DFT results

bare Ru(0001) versus methylated amorphous SiO2 (a model of SiOCH), with 2.8 Si-CH3 and 1.4 OH per nm², initial uptake of bis(acetylacetonato)dicarbonylruthenium after the inhibitor (dimethylamino)trimethylsilane (100 Pa; a full layer wherever it stays), precursor at 10 Pa by transition-state theory on r²SCAN+rVV10 (no better than guessing on published processes) (remark: this method missed its lab check on sticking probabilities; first steps on ideal surfaces, not a film's selectivity; one patch of a glass that a learned potential made; the limits are for a further step that takes 1 s or no time; the slab may have a lower form; this approach missed its lab check on selectivity; uptake on Ru(0001) is rough; uptake on SiOCH is rough) => lower bound on log10 of the ratio of uptake rates, Ru(0001) to SiOCH, at 150 °C 15.8, lower bound on log10 of the ratio of uptake rates, Ru(0001) to SiOCH, at 250 °C 12.7, lower bound on log10 of the ratio of uptake rates, Ru(0001) to SiOCH, at 350 °C 9.0, upper limit of the log10 uptake-rate ratio Ru(0001)/SiOCH at 150 °C 22.6, upper limit of the log10 uptake-rate ratio Ru(0001)/SiOCH at 250 °C 16.6, upper limit of the log10 uptake-rate ratio Ru(0001)/SiOCH at 350 °C 13.9